DFT results

Within r2SCAN+rVV10, a neutral vacancy on the strontium sublattice in SrNiSn2Ge in I4mm (25-atom cell, from the pure elements) (remark: doubtful: it includes the strain energy of another functional's geometry) is found to have a formation energy of 3.28 eV. Within PBEsol, a neutral vacancy on the phosphorus sublattice (site 4 of 5) in Ga3Al5P5As3 in Cm (32-atom cell, from the pure elements) is found to have a formation energy of 3.88 eV. Within LDA, a neutral vacancy on the gallium sublattice (site 2 of 4) in Ga4Al4N7P in Cm (32-atom cell, from the pure elements) (remark: doubtful: it includes the strain energy of another functional's geometry) is found to have a formation energy of 6.07 eV. Within LDA, a neutral vacancy on the tantalum sublattice in TaWS4 in R3m (24-atom cell, from the pure elements) (remark: doubtful: it includes the strain energy of another functional's geometry) is found to have a formation energy of 5.79 eV. A neutral scandium-on-gallium antisite defect (next to 5 Fe, 5 Ga and 2 Sc) in ScFe5Ga7 in Cm (26-atom cell, from the pure elements) was studied in LDA (remark: doubtful: it includes the strain energy of another functional's geometry), where its formation energy equals -0.13 eV. Within MACE-MPA-0 (machine-learned potential), a neutral Ge-on-In antisite in Zr4InGeN2 in P-6m2 (32-atom cell, from the pure elements) is found to have a formation energy of 0.04 eV. A neutral vacancy on the arsenic sublattice (3-fold site) in Ba2Pd3As3 in Immm (32-atom cell, from the pure elements) was studied in r²SCAN, where its formation energy equals 2.05 eV. Within r²SCAN, a neutral Pb interstitial in Mg4PbP2As2 in P4/mmm (36-atom cell, from the pure elements) is found to have a formation energy of 2.45 eV. A neutral native calcium interstitial in CaTeO4 in I41/a (24-atom cell, from the pure elements) was studied in PBEsol, where its formation energy equals -2.68 eV. Within PBEsol+D3, a neutral vacancy on the carbon sublattice in K2CO3 in P21/c (24-atom cell, from the pure elements) (remark: doubtful: it includes the strain energy of another functional's geometry) is found to have a formation energy of 6.50 eV. A neutral Se vacancy (site 1 of 2) in Pb7Se4Te3 in Immm (28-atom cell, from the pure elements) was studied in AM05 (remark: doubtful: it includes the strain energy of another functional's geometry), where its formation energy equals 2.51 eV. Within PET-MAD-S 1.6 (machine-learned potential), a neutral vacancy on the selenium sublattice (site 5 of 8) in ZrSn4S2Se8 in P3m1 (45-atom cell, from the pure elements) (remark: doubtful: it includes the strain energy of another functional's geometry) is found to have a formation energy of 1.31 eV.